At the HSE06 hybrid DFT level, Mn on Si's site in 4H-SiC (P63mc) (4H polytype, quasi-cubic (k) Si site, charge -2, 5 unpaired electrons) shows an on-site spring constant k_min of manganese in the most compliant direction of 15.0 eV/Å², an intermediate principal value of the onsite force-constant tensor Φii of the manganese atom of 15.0 eV/Å² and an on-site IFC of Mn (stiffest axis) of 15.5 eV/Å².